Computed values

In0.1875Al0.125Ga0.6875As0.875P0.125/In0.125Al0.8125Ga0.0625As on In0.25Al0.75As(001) was studied in HSE06 + SOC, where its conduction band discontinuity ΔEc (positive if higher in In0.125Al0.8125Ga0.0625As) equals 0.354 eV, its valence band discontinuity ΔEv (positive if higher in In0.1875Al0.125Ga0.6875As0.875P0.125) equals 0.340 eV, its computed energy gap of In0.1875Al0.125Ga0.6875As0.875P0.125 equals 1.17 eV and its computed energy gap of In0.125Al0.8125Ga0.0625As equals 1.87 eV.

NbGa3(101)/MgCO3(10-14) was studied in r2SCAN+rVV10 (remark: this method failed a lab check: work of separation), where its work per unit area to separate the interface into two free surfaces equals 0.418 J/m².

Pnnm CrB4(100) on P63/mmc SrAgP(10-12) was studied in r2SCAN+rVV10, where its minimum interfacial distance equals 2.18 Å and its interface dipole equals 0.845 eV.

Within r2SCAN+rVV10, PrN(100)/AlN(11-20) is found to have a work per unit area to separate the interface into two free surfaces of 2.81 J/m², a minimum interfacial distance of 2.04 Å and an interface dipole of -2.76 eV.

Within HSE06 hybrid DFT, BiGeTe3 in R-3, no. 148 is found to have a computed band gap Eg of 0.89 eV.

monoclinic MoO2(10-1)/BAs(110) was studied in r2SCAN+rVV10, where its minimum interfacial distance equals 1.42 Å and its interface dipole equals -0.540 eV.

the In0.125Ga0.875N/Al0.6875Ga0.3125N heterojunction, strained to GaN (0001) was studied in HSE06 + SOC (remark: this method failed a lab check: barrier for holes), where its valence band discontinuity ΔEv (positive if higher in In0.125Ga0.875N) equals 0.530 eV.

Within r2SCAN+rVV10, Ca3SnO(100)/BaSe(100) is found to have a work per unit area to separate the interface into two free surfaces of 0.691 J/m², a minimum interfacial distance of 2.65 Å and an interface dipole of 0.0479 eV.

W3Ga on amorphous HfO2 was studied in r2SCAN with HSE06 band edges (remark: a learned potential made the glass; doubtful), where its hole barrier height equals 3.95 eV.

Within r2SCAN+rVV10, Ac(100)/Th(100) is found to have a work per unit area to separate the interface into two free surfaces of 1.59 J/m², a minimum interfacial distance of 3.43 Å and a work function difference (Ac minus Th) of -0.936 eV.

Within r2SCAN+rVV10 with HSE06 band edges, RuB2(100)/CaZn2P2(0001) (remark: this method failed a lab check: a barrier's change between two metals on one substrate) is found to have an electron barrier height of 0.543 eV and a hole barrier height of 0.953 eV.

the K0.5Na0.5TaO3/SrHfO3 heterojunction, strained to KTaO3 (001) was studied in a dielectric-dependent hybrid + SOC, where its valence band discontinuity ΔEv (positive if higher in K0.5Na0.5TaO3) equals 0.232 eV, its computed energy gap of K0.5Na0.5TaO3 equals 3.86 eV and its computed energy gap of SrHfO3 equals 6.31 eV.